First-principles data

When the gas-phase oxidative addition Pt(CH3)2(CO)2 + SiH4 → PtH(SiH3)(CH3)2(CO)2 is calculated with ωB97X-D3(BJ), the Hirshfeld atomic charge q(Pt) in the product is 0.32 e.
When F1 K1 Nb4 O5 in P4/mmm, no. 123 (geometry optimized at the r²SCAN level) is calculated with LAK + Boltzmann transport with a constant mean free path (remark: the same calculation in r2SCAN missed its lab check; a component's sign depends on the scattering that is assumed; so anisotropic that a polycrystal's value can lie far from the mean), the 295 K ordinary Hall coeff. (low field, B along a, − for electrons, + for holes) is -3.75 ×10⁻¹⁰ m³/C, the low-field ordinary Hall coefficient RH at 295 K for B ∥ c is -0.374 ×10⁻¹⁰ m³/C and the direction-averaged ordinary low-field Hall coefficient RH at 295 K (negative for electrons) is -2.62 ×10⁻¹⁰ m³/C.
When EtSH adsorbed on Co(0001), with a full layer of H in fcc hollows (non-dissociative adsorption, θ = 1.19 nm⁻²) is calculated with vdW-DF2 (remark: not checked against measurements), the electronic adsorption energy ΔE_ads, exothermic negative is -0.33 eV.
When an O self-interstitial next to an O self-interstitial in bixbyite diindium trioxide (lowest-energy structure taken separately for each charge) is calculated with HSE06 (remark: not checked against measurements), the relaxation volume for q = +1, EF at the VBM is 18.2 Å^3 and the defect relaxation volume in charge state +1 at EF = E_CBM is 24.1 Å^3.
We ran transition-state theory on r²SCAN+rVV10 (no better than guessing on published processes) on the initial uptake of (1-ethyl-1,4-cyclohexadiene)(ethylbenzene)ruthenium after the inhibitor butanethiol (100 Pa; a layer with a one-molecule gap in each cell wherever it stays) on clean TiN(100) slab versus an a-Si3N4 slab with mixed termination (4.3 NH2 + 4.3 NH per nm²) (precursor partial pressure 10 Pa) (remark: this method missed its lab check on sticking probabilities; first steps on ideal surfaces, not a film's selectivity; one patch of a glass that a learned potential made; the slab has a lower form; this approach missed its lab check on selectivity; uptake on Si3N4 is rough; uptake on TiN(100) may be too low) and found that its decimal log of the ratio of uptake rates on TiN(100) and on Si3N4 at 250 °C is -25.8 and its decimal log of the ratio of uptake rates on TiN(100) and on Si3N4 at 350 °C is -22.1.
When P substituting for Ru at the RuAl(110)/Ti-terminated TiN(111) coincidence interface (one solute atom per 1.64 nm², with TiN strained 1.7% and -1.2% to fit a 13:21 surface-cell match at 11.3° rotation) is calculated with RPBE (remark: the same calculation in r2SCAN missed its lab check; an idealized interface, with no sites tried inside the TiN; a lower, rearranged form isn't counted; the conductor would break within itself first), the change in ideal work of separation per segregant atom, Rice-Wang thermodynamic model, segregant on the TiN fracture surface (negative if embrittling) is -1.89 eV.
We ran LAK on r²SCAN geometries on a Zn atom (bonded to 3 O; to 4 O without the defect; 1.76 Å from the defect) at an O vacancy (charge 0; the missing O was bonded to 2 In, 1 Ga and 1 Zn; nearest metals Ga at 1.5 Å, Zn at 1.8 Å, In at 2.0 Å, In at 2.5 Å and Zn at 3.3 Å) in amorphous InGaZnO4 cooled from the melt at 3 K/ps (remark: such values missed their lab check; a learned potential made the glass) and found that its zinc-67 quadrupolar coupling C_Q is 21.0 MHz.
When the electron-induced dipolar dissociation of gaseous NF2Br into Br⁻ and NF2⁺ is calculated with PBE0-D3(BJ)//ωB97X-D3(BJ) (remark: not checked against measurements), the 0 K thermochemical limit for the reaction is 9.38 eV.
When the first intermediate in the aqueous cleavage of the Si-O bond of Si(OH)F2-OSiH3 (a cluster model of SiO2) by HF with H3PO4 (3 further explicit waters, etchant at 1 mol/L, its parts already together, associative path; at this point: adduct) is calculated with ωB97M-V/SMD//B3LYP-D4, the Wiberg bond index of the Si–O bond to the leaving group is 0.64, the intrinsic atomic orbital (IAO) charge on the Si center is 2.01 e and the intrinsic atomic orbital (IAO) charge of the departing oxygen is -0.99 e.
When interstitial O in a stack of orthorhombic Hf0.5Zr0.5O2 between TiN(111) electrodes with 5.6 more O per nm² (1.5 Å from the electrode's outer plane at interface 2, 6.3×10¹³ per cm²) is calculated with PBEsol (remark: one site in one model; the defect moves or rebonds away from this site), the defect-to-electrode electron transfer (Bader charge analysis) is -0.55 and the atoms-in-molecules (AIM) net charge on the oxygen atom is -1.29 e.
When the reaction Si-H* + SiH3(NiPr2) → Si-SiH3* + HNiPr2 (ligand exchange on a hydrogen-ended surface) on (111)-oriented silicon with H termination (1 H per surface Si) (in-plane supercell area of 1.15 nm²) is calculated with HSE06-D3(BJ)//r²SCAN+rVV10 (remark: its k-points omit Γ, so the gap may be too wide), the computed thin-slab band gap with surface states for the starting surface is 1.85 eV, the highest occupied level of the slab relative to the vacuum level before the reaction is -5.28 eV, the pre-reaction slab LUMO (vs. vacuum) is -3.43 eV, the computed band gap of the thin slab after the reaction step (surface states included, any gas-phase product removed) is 1.85 eV, the ε_HOMO of the product slab relative to the vacuum level after removal of any volatile product is -5.30 eV and the vacuum-aligned lowest empty level of the slab after reaction and purge of any gaseous product is -3.45 eV.
When a Ge-for-N substitution in β-trisilicon tetranitride in P63/m, no. 176 (charge +2, spin 1/2, on the N site with 3 Si at a mean 1.73 Å, about C1 symmetry, nucleus: Si with 3 N at 1.70 to 1.71 Å and 1 Ge at 2.23 Å, 2.23 Å from the atom with the most spin) is calculated with PBEsol on HSE06 geometries (remark: this charge is never the stable one; the isotropic part lacks core polarization), the isotropic HFCC of ²⁹Si is -11.5 MHz and the axial component b of the ²⁹Si hyperfine tensor (A∥ = a + 2b) is -3.58 MHz.
We ran r²SCAN+rVV10//rev-vdW-DF2 on the dissociation of adsorbed C2H5 into adsorbed C2H4 and H on Co/Si-terminated CoSi(100) at a preadsorbed Si coverage of 15.4 nm⁻² (in-plane cell area 1.17 nm²) (remark: the same calculation in rev-vdW-DF2 missed its lab check on clean surfaces' barriers; the surface itself rearranges; the energy of spin polarization is rev-vdW-DF2's; the layer rearranges into a higher form than its reference, and a lower one may exist; the slab's lower magnetic state isn't used) and found that its ΔETS relative to the clean surface (gas-phase reference for both) is 0.76 eV.
We ran rev-vdW-DF2 on the reaction Al(CH3)* + H* → Al* + CH4* on Cu(111) (remark: this method puts whole depositions too far uphill) and found that its reaction energy for separately adsorbed reactants and products is 0.41 eV.
We ran r2SCAN on a free-standing [111] NW (diameter 0.57 nm) of iridium (Ir) in Fm-3m, no. 225 (12 atoms per period) (remark: this method missed its lab check on elements' work functions; magnetic here, unlike the bulk, perhaps spuriously) and found that its workfunction ϕ is 5.00 eV.
When S on O's site in α-quartz SiO2 in P3221 is calculated with r2SCAN, the Bader charge of the S atom in charge state +1 is -0.81 e, the Bader charge of the S atom in charge state 0 is -1.47 e and the Bader charge of the S atom in charge state -2 is -1.48 e.
We ran r²SCAN+rVV10 on an isolated F adatom on the clean (001) surface of tetragonal β-Mo2N-type W2N (remark: not checked against measurements; the slab's magnetism may be an artefact; the surface is metastable, as it has a lower form) and found that its Eb of the adatom relative to the free atom (negative = bound) is -5.654 eV.
When gaseous B(NHtBu)3 is calculated with PBE0-D3(BJ), the d_B-N (central atom-ligand bond) is 1.433 Å, the IAO partial charge of the central B atom is 0.37 e and the Bader charge of the central B atom is 2.26 e.
We ran scalar-relativistic LDA on an isolated pair of neutral Ti and Cd atoms (lowest electronic state found, relative to the separate atoms) (remark: not checked against measurements) and found that its pair potential V(r) at r = 0.7 Å is 567.7 eV, its pair potential V(r) at r = 0.8 Å is 336.8 eV, its pair potential V(r) at r = 0.9 Å is 209.8 eV, its pair potential V(r) at r = 1 Å is 135.1 eV, its pair potential V(r) at r = 1.1 Å is 88.70 eV and its pair potential V(r) at r = 1.2 Å is 58.80 eV.
When the surface reaction cyclo[C(C)CCHC(CC)CHCH](a) → CCHC(CC)CHCHCC(a) on the Ru(0001) facet is calculated with optB88-vdW//rev-vdW-DF2 (remark: not checked against measurements), the reaction energy for separately adsorbed reactants and products is -0.12 eV.
We ran PBEsol on Ti-site co-substituted SrTiO3 perovskite (1 Ga + 1 Nb, 4-f.u. cell) (minimum-energy configuration among those examined, symmetry P4, at zero applied stress) (remark: not checked against measurements) and found that its wavenumber of the lowest-lying optic mode at the Brillouin-zone centre (20-atom cell, no LO–TO splitting) is 47 1/cm and its max. optical phonon freq. at Γ (20-atom cell, no NAC) is 826 1/cm.
We ran r²SCAN molecular dynamics on the recoil ejection of Br from the surface of initially bare monoclinic HfO2(-111), then modified (O replaced by 2 Br: 3.1 per nm²) (Br recoil perpendicular to and away from the surface, outermost site, 1 Br–Hf surface bond, cell area 1.31 nm², 0 K) (remark: not checked against measurements; the fragment may still share charge with the slab where its flight was stopped) and found that its estimated outward kinetic energy Ek retained by the bromine atom after ejection by a recoil of 4.961 eV is 0.14 eV.
When the first intermediate in the aqueous cleavage of the Si-N bond of Si(NHSiH3)2(OH)-NHSiH3 (a cluster model of silicon nitride) by NH2OH (by its O) (3 further explicit waters, etchant at 1 mol/L, associative path; at this point: adduct) is calculated with B3LYP-D4/C-PCM, the r(Si–N_leaving) is 1.752 Å.
When gaseous SiHFCl2 (name: dichlorofluorosilane) is calculated with ωB97M-V//ωB97X-D3(BJ), the cation relaxation energy (E_relaxed − E_neutral geometry) is -0.67 eV.